Computed values

formula; symmetry; case; theory; remark; result
fourth intermediate in the aqueous cleavage of the Si-N bond of Si(SiH3)2(NH2)-NHSiH3 (a cluster model of silicon-rich nitride) by HF2⁻; -; "3 further explicit waters, etchant at 1 mol/L, associative path; at this point: adduct"; B3LYP-D4/C-PCM; -; Si–N distance to the leaving group 2.098 Å
Mo diffusion along the fcc Ir Σ3[1-10](111) STGB; -; -; RPBE; the same calculation in r2SCAN missed its lab check; segregation energy from the Ir lattice interior, most stable bulk site as reference (negative = stable segregation) -0.07 eV
GeSe2 with an amorphous structure; -; reaction Se-Se + H2S → Se-SH + H-Se of one molecule with one Se-Se bond, at one 2.36 Å bond picked as typical, with the attacked Se bonded to 1 Ge and 1 Se, and the leaving Se to 1 Se and 1 Ge at an angle of 101° to the bond; PBE0-D3(BJ) on r²SCAN+rVV10 geometries; "not checked against measurements; a learned potential made the glass"; energy of the pre-reaction complex relative to the gas-phase molecule and the bare glass -0.38 eV
amorphous oxide with a metal composition of In:Ga:Zn = 3:1:1; -; "O atom (neighbours Ga at 1.98 Å (which has 4 O), In at 2.05 Å (4 O), In at 2.06 Å (5 O), Zn at 2.11 Å (4 O); 1.87 Å from the defect) at an O vacancy (charge +2; the missing O was bonded to 3 In and 1 Zn; nearest metals Zn at 2.1 Å, In at 2.3 Å, In at 2.4 Å, In at 2.6 Å and Ga at 3.8 Å), 1 eV broadening, energy scale calibrated to ZnO's measured peak"; r²SCAN with half a core hole; "such values missed their lab check; a learned potential made the glass"; "E_onset (O K-edge, σ = 0.25 Mb) 532.03 eV; center of mass of the O K-edge XAS spectrum between 528 and 548 eV 538.72 eV; O K-edge NEXAFS peak position (1st of 2) 535.4 eV; O K-edge absorption peak energy (2nd of 2 peaks) 537.5 eV"
aqueous-phase scission of the molybdenum–oxygen bond in MoO2(OH)-OMoO2OH (a molecular model for MoO3) by the HF2⁻ ion; -; no further explicit waters, etchant at 1 mol/L, a path on which the metal first binds the new group; ωB97M-V/C-PCM//B3LYP-D4; "this method missed its lab check; includes the metal's uptake of water; the metal may hold too few waters; with so few waters the separated reactants lie too high, so the etchant seems too reactive; forms with a further bridge, which can be much lower, were left out"; "relative Gibbs energy of the pre-reactive complex (25 °C, separated reactants as zero) -27.7 kJ/mol; Gibbs free energy change at 25 °C from the separated reactants to transition state 1 (Mo-F bond-forming step) -24.9 kJ/mol; Gibbs free energy of the intermediate (bond intact, new non-water ligand on the metal) relative to the separated reactants at 25 °C -39.7 kJ/mol; Gibbs energy of the second transition state relative to the separated reactants (Mo-F forms, Mo-O breaks and H transfer, 25 °C) -44.8 kJ/mol; ΔGPC relative to isolated reactants (T = 25 °C) -55.6 kJ/mol"
amorphous TiSi2O6; -; one Cl2 molecule, at one cell's lowest site, centred 2.7 Å from the nearest atom of the undisturbed glass, closest contact Cl to Ti 2.76 Å; r²SCAN+rVV10; "not checked against measurements; a learned potential made the glass; bonds of the glass change; for the intact gas, which may also react with the glass; counted from a lower form of the glass"; "gas insertion energy E_ins (w.r.t. the free gas, negative for binding) -0.03 eV; zero-point energy (ZPE) contribution to the energy of solution 0.04 eV"
amorphous In-Zn oxide (In:Zn = 2:1); -; "Zn atom (with a share of the trapped electrons; neighbours O at 1.90, 1.94 and 2.19 Å; nearest metal In at 2.72 Å; 1.76 Å from the defect) at an O vacancy with one H 3.8 Å away (charge -1; as H on metal; the missing O was bonded to 3 In and 1 Zn; the metals nearest to the vacant site are Zn at 1.8 Å, In at 1.8 Å, In at 2.2 Å, Zn at 2.9 Å and In at 3.2 Å)"; DFT-r2SCAN; "a learned potential made the glass; it may ionize in a larger cell; metals trap two of the electrons, and in HSE06 such forms are almost never as stable as charge +1"; excess s-electron population in the atomic sphere over that of the same atom in the absence of the defect 0.05
zinc blende ZnSe; F-43m; Se-site N adjacent to the Se vacancy, charge -1; DFT-r2SCAN; -; "Bader charge of one Zn atom 4.2 Å from the defect center 0.80 e; average Bader charge of 2 Se atoms 4.3 Å from the defect center -0.81 e; average Bader charge of 2 Se atoms 4.4 Å from the defect center -0.82 e; average Bader charge of 4 Se atoms 5.1 Å from the defect center -0.81 e"
BN; F-43m; N on B's site, net spin 1 μB at charge -1 and 0 μB at charge -2, in a metastable form at charge -2; HISS; this method missed its lab check; "(-/2-) CTL above the VBM 5.92 eV; (-/2-) CTL below the CBM 0.73 eV"
2H-AlN; -; N-site Cl, net spin 0 μB at charge 0 and 1 μB at charge -1; HISS; such values missed their lab check; "E(q = 0, Req of q = -1) − E(q = 0, Req of q = 0) 0.84 eV; HR factor, q = 0, starting at the q = -1 geometry 15; ħω_eff, charge state q = 0, along the 0/-1 configuration coordinate 48 meV; E(q = -1, Req of q = 0) − E(q = -1, Req of q = -1) 0.77 eV; HR factor, q = -1, starting at the q = 0 geometry 13; ħω_eff, charge state q = -1, along the 0/-1 configuration coordinate 49 meV"
Ta2C; P-3m1; dissolved Ge, rich limits set by the pure elements or spontaneous vacancies, ignoring other compounds; PBEsol on r²SCAN geometries; the same calculation in r2SCAN missed its lab check; "equilibrium activation energy for diffusion by the Ta vacancy mechanism, relative to its most stable site (Ta-rich limit) 8.89 eV; equilibrium activation energy for diffusion by the Ta vacancy mechanism, relative to its most stable site (C-rich limit) 7.57 eV"
freestanding (101)-oriented Hf0.5Zr0.5O2 thin film 8 cation layers thick, cut from the ferroelectric orthorhombic Pca2_1 phase; -; polar axis c, Hf and Zr in alternate planes, with 2 H2O taken up on each face per 37 Å² cell; LDA on r²SCAN+rVV10 geometries; "not checked against measurements; includes the effect of the field from its faces' net charge; it may have no barrier to the lower form; only metastable"; surface excess energy per unit area relative to the parent crystal and gaseous H2O at 0 K, averaged over both sides 0.319 J m⁻²